Simulation summary

indium yttrium aluminum nitride (InYAl2N4) in P3m1, -3% equibiaxial strain in (0001) / M06-2X / theoretical smallest direct gap: 5.174 eV
V-Cr compound VCr7 in I4/mmm / SevenNet-l3i5 (machine-learned potential) / lowest optical phonon at the zone centre (negative if imaginary): 173.8 cm⁻¹
iron gold antimonide (FeAuSb4) in P2/m, +3% biaxial (001) strain at constant perpendicular cell length / DFT (r2SCAN) / density of states within about 0.2 eV of the Fermi level: 0.569 states/eV per atom / energy relative to the unstrained cell: 25.29 meV/atom / mean in-plane stress, positive in tension: 5.425 GPa
ordered Cd0.2Hg0.8Se0.2Te0.8 in Imm2 / HISS+SOC / theoretical band gap: 0.20 eV